DFT results

DFT-LDA predicts that a neutral Cd-on-Zn antisite in Mg2CdZn2Se5 (space group I-4m2) (30-atom cell, from the pure elements) (remark: doubtful: it includes the strain energy of another functional's geometry) has a formation energy E_f of 0.14 eV.
HSE predicts that the (100) surface of Fe4Pt2Pd3 (space group C2/m) (16.0 Å film) (remark: doubtful) has a spin polarisation near the Fermi level of -30.57 %.
SG4 predicts that a (10-10) film of Cs2LaAgI6 (about 7 Å thick, with Cl for the outermost I) has an ionization potential (IP) of 4.92 eV.
GGA-PBEsol predicts that Zn substituting for Ag (site 4 of 7) in Pd3Ag13 (space group Amm2) (1 in 26) has a substitutional energy of -0.23 eV.
DFT-LDA predicts that trigonal Sn2PtSe6 (space group P-31m, #162) (remark: doubtful: it relaxed to a cell whose proportions differ from the given one's by over 8%) has a Hill-averaged shear modulus GH of 21.79 GPa, a Hill Young's modulus EH of 56.79 GPa, an elastic stiffness coefficient c11 of 125.2 GPa, an elastic stiffness coefficient c12 of 36.91 GPa, an elastic stiffness coefficient c13 of 31.36 GPa and an elastic stiffness coefficient c33 of 43.67 GPa.
mBEEF gives the point defect Bi_{Pd}^0 in tetragonal La2Pd2Bi (space group P4/mbm, #127) (30-atom supercell, elemental reference states) (remark: doubtful: it includes the strain energy of another functional's geometry) a formation energy E_f of 0.54 eV.
rVV10 gives Ba5SrS3I6 (space group Cm) an enthalpy of formation of -2.15 eV per atom.
r²SCAN gives Zn substituting for Al (4-fold site) in Al4TiO8 (space group C2/m) (1 in 12) a net spin magnetization integrated over the cell of 1 μB and a maximum atom-resolved spin moment of 0.215 μB.
vdW-DF-C09 predicts that the point defect Ag_{Ti} (site 1 of 2) in hexagonal barium titanium oxide (substituted fraction x = 1/6) has a net spin magnetization integrated over the cell of 1 μB and a maximum atom-resolved spin moment of 0.319 μB.
SG4 predicts that the point defect Lu_{La} in orthorhombic La2Pt3GaSi4 (space group C222, #21) (substituted fraction x = 1/6) has a density of electronic states g(E) within roughly 0.4 eV on either side of the Fermi level of 0.327 states/eV per atom.
DFT-LDA predicts that the point defect B_{N} (next to 4 Ti and 2 Zr) in tetragonal ZrTi3N4 (space group I4/mmm, #139) (substituted fraction x = 1/16) (remark: doubtful: it includes the strain energy of another functional's geometry) has a substitutional energy of 3.44 eV.
mBEEF gives Mg7CuSi4 (space group Pm) (far pair) a density of electronic states g(E) within roughly 0.4 eV on either side of the Fermi level of 0.249 states/eV per atom.
GGA-PBEsol gives a neutral Hf-on-Nb antisite in HfTa4Nb2C7 (space group P-1) (28-atom cell, from the pure elements) a formation energy E_f of -0.84 eV.
evGW0@r2SCAN predicts that the point defect Hf_{Al} in monoclinic aluminium niobate (substituted fraction x = 1/6) has a computed largest energy gap near the Fermi level of 4.104 eV and a computed occupied-unoccupied gap of 1.273 eV.
MS-B86bl predicts that the (100) surface of Ir2Pt (space group I4/mmm) (8.2 Å film) has a computed bandgap energy of 0.00 eV.
GGA-PBEsol gives the point defect Si_{Al} in cubic NbRu2Al (space group Fm-3m, #225) (substituted fraction x = 1/8) a substitutional energy of 0.19 eV.
GGA-PBEsol gives rhombohedral CdZn3Te4(11-20) surface (space group R3m, #160) (10.9 Å thick) an E_vac − E_CBM of 3.61 eV.
rev-vdW-DF2 predicts that Ge substituting for C in CsPbCO3F (space group P-6m2) (1 in 6) (remark: doubtful: it includes the strain energy of another functional's geometry) has a substitutional energy of 1.72 eV.
N12 gives tetragonal FeSb2O6(100) surface (space group P42/mnm, #136) (7.0 Å thick) a density of electronic states g(E) within roughly 0.2 eV on either side of the Fermi level of 0.206 states/eV per atom and a maximum atom-resolved spin moment of 3.591 μB.
vdW-DF-cx predicts that the point defect Ir_{V}^0 in tetragonal TaVMn2Ir2Al2 (space group P-4m2, #115) (32-atom supercell, elemental reference states) (remark: doubtful: it includes the strain energy of another functional's geometry) has a formation energy E_f of 1.61 eV.
PBEsol+SOC predicts that rhombohedral NaNdSe2(11-20) surface (space group R-3m, #166) (4.2 Å thick) has an ionization potential (IP) of 4.48 eV.
r²SCAN predicts that the point defect V_{Ag}^0 in monoclinic IrAg2Zn5 (space group C2/m, #12) (32-atom supercell, elemental reference states) has a formation energy E_f of 0.57 eV.
DFT-LDA predicts that the point defect Cu_{Si} (site 2 of 3) in orthorhombic barium disilicide (substituted fraction x = 1/16) (remark: doubtful) has a net spin magnetization integrated over the cell of 0.000 μB and a maximum atom-resolved spin moment of 0.000 μB.
r²SCAN predicts that the point defect Co_{Al} in rhombohedral RbAlC2O6 (space group R-3, #148) (substituted fraction x = 1/4) has a lattice constant a of 4.752 Å, a cell parameter along the c axis of 18.96 Å, an average distance from the dopant site to its 6 nearest neighbors of 1.982 Å and a ΔV/V (per-atom volumes) of 1.450 %.